Simulation summary

When one impact of a neutral 8 eV He atom on bare W(100) (incident along the normal, on a line that passes 1.87 Å from W at the top and 0.60 Å from W 1.5 Å below the top, slab at 0 K) is calculated with RPBE molecular dynamics (remark: not checked against measurements; the slab relaxed to another structure in this functional; one trajectory, not a mean), the kinetic energy of the reflected He is 6.93 eV and the share of its energy that the reflected He keeps is 86.6 %.